Computed values

Zn3La2Ge6 (Cmcm, #63) / r²SCAN / ε2^inter(3 eV) 24 / ε2^inter(5 eV) 9.3
Cu2SmLiP2 (P-3m1, #164) / r²SCAN / orbital-resolved DOS at EF for Sm 5d (eV⁻¹ per Sm atom) 0.13 / orbital-resolved DOS at EF for Cu 3d (eV⁻¹ per Cu atom) 0.031 / orbital-resolved DOS at EF for P 3p (eV⁻¹ per P atom) 0.072
Ca3Ni2Pt7 (R-3m) / r²SCAN / N(EF) 0.47 per eV per atom
TlHF2 (I4/mcm, #140) / HSE06 / calculated minimum direct band gap 4.69 eV / calculated band gap in the presence of spin-orbit coupling 4.45 eV / calculated minimum direct band gap with spin-orbit coupling 4.47 eV